Computed values

Task: estimate the DD-PBE0 on HSE06 geometries result for In on Si's site next to interstitial Cr in diamond cubic Si (Fd-3m) (charge +1, spin 2, about Cs symmetry, nucleus: Si with 3 Si at 2.34 to 2.37 Å, 1 In at 2.58 Å and 1 Cr at 2.85 Å, 2.85 Å from the atom with the most spin) (remark: the isotropic part lacks core polarization).
Answer: ²⁹Si isotropic hyperfine coupling constant -4.36 MHz and ²⁹Si anisotropic hyperfine parameter b (with A∥ = a + 2b) -2.06 MHz

Q: What does HSE06 hybrid DFT give for a defect pair of a Mg atom occupying a Si lattice site and a P atom occupying a Si lattice site in 4H-silicon carbide (4H polytype, charge +1, spin 1, on the quasi-cubic site of Si and the quasi-cubic site of Si, about C1 symmetry, nucleus: Si with 4 C at 1.85 to 1.89 Å, 3.77 Å from the atom with the most spin) (remark: the isotropic part lacks core polarization)?
A: The ²⁹Si isotropic hyperfine coupling constant is 14.8 MHz and the ²⁹Si anisotropic hyperfine parameter b (with A∥ = a + 2b) is 0.26 MHz.